First-principles data

MgSc2O4 (space group Imma, orthorhombic) / r2SCAN (remark: without LO-TO splitting) / top optical phonon 704 cm-1
ordered SnS0.6Te0.4 (space group C2/m, monoclinic), constrained to the Pb5S3Te2 lattice / PBEsol / calculated band gap 0.00 eV
Mg3ZnTe4 (space group Cm) / HSE06 / volume 32.6 Å³/atom
TiNbZn4 (space group F-43m, cubic) / PBEsol+DMFT / largest lasting moment of a d shell in the paramagnet 0.449 μB / largest instantaneous moment of a d shell 1.857 μB / mass enhancement of the quasiparticles 1.297
TiAs2O6F2 (space group P-3, trigonal) / HSE06+D3(BJ) / calculated smallest direct gap 5.195 eV
CdPbSSe (space group P3m1, trigonal) / PBEsol / volume 30.5 Å³/atom
Li4CuPBrCl (space group Imm2, orthorhombic) / PET-OMat-S (machine-learned potential) (remark: without LO-TO splitting) / top optical phonon 506 cm-1
CaPbSeO6 (space group P312) / HISS+SOC / volume 12.9 Å³/atom